Computed values

According to DFT-PBEsol, VIrSn in F-43m, no. 216 has a lowest optical-branch frequency at the BZ center (negative for an imaginary mode) of 196.7 cm^-1 and an optical anisotropy Δn (ne − no) of 0.000.

According to HISS, TiCuAl2 in P4/mmm, no. 123 has a lowest optical-branch frequency at the BZ center (negative for an imaginary mode) of 164.7 cm^-1.

At the DFT-PBEsol level, CdBe3S3Se in Pmm2, no. 25 (under uniaxial strain of -3% in the [100] direction) shows a lowest optical-branch frequency at the BZ center (negative for an imaginary mode) of 65.66 cm^-1.

According to PET-OMat-S (machine-learned potential), Ti6Nb3NiPd2 in Cmmm, no. 65 ([100]–[001] shear strain: +2.25%) has a lowest optical-branch frequency at the BZ center (negative for an imaginary mode) of 64.89 cm^-1.

According to optB88-vdW, TaNiGa in F-43m, no. 216 has a lowest optical-branch frequency at the BZ center (negative for an imaginary mode) of 193.8 cm^-1.

According to SOGGA, ordered W0.5Mo0.5Ru in P4/mmm, no. 123 has a lowest optical-branch frequency at the BZ center (negative for an imaginary mode) of 127.4 cm^-1.

According to PET-OMat-S (machine-learned potential), Eu2Fe4AsP3 in Amm2, no. 38 (with the lattice vectors of Eu2Pd4AsP3) has a lowest optical-branch frequency at the BZ center (negative for an imaginary mode) of 72.36 cm^-1.

At the HSE12 level, TaRu2 in Cmmm, no. 65 shows a lowest optical-branch frequency at the BZ center (negative for an imaginary mode) of 96.64 cm^-1.

According to DFT-r2SCAN, Ti3N4 in R-3m, no. 166 (remark: doubtful) has a lowest optical-branch frequency at the BZ center (negative for an imaginary mode) of -123.5 cm^-1.

At the PET-MAD-S 1.6 (machine-learned potential) level, Sn5Pb3Si2 in Cm shows a lowest optical-branch frequency at the BZ center (negative for an imaginary mode) of 16.70 cm^-1.

According to rev-vdW-DF2, TiNH in F-43m, no. 216 (with the lattice vectors of ZrNH) has a lowest optical-branch frequency at the BZ center (negative for an imaginary mode) of -374.8 cm^-1.

At the DFT-r2SCAN level, CaAl2Te4 in P4/nbm, no. 125 shows a lowest optical-branch frequency at the BZ center (negative for an imaginary mode) of 42.88 cm^-1, an average ε∞ of 6.960 and a polarization-averaged long-wavelength refractive index of 2.638.

According to PET-MAD-S 1.6 (machine-learned potential), HfNi2Si2 in I4/mmm (at 10 GPa) has a lowest optical-branch frequency at the BZ center (negative for an imaginary mode) of 162.8 cm^-1.

According to DFT-PBEsol, Zn2SnTe2Se2 in P2 has a lowest optical-branch frequency at the BZ center (negative for an imaginary mode) of 50.91 cm^-1.

According to r²SCAN+D3(BJ), PtPdTe3S in P3m1, no. 156 has a lowest optical-branch frequency at the BZ center (negative for an imaginary mode) of 40.42 cm^-1.

According to MACE-MPA-0 (machine-learned potential), NaGeSb in P6_3mc, no. 186 has a lowest optical-branch frequency at the BZ center (negative for an imaginary mode) of 30.66 cm^-1.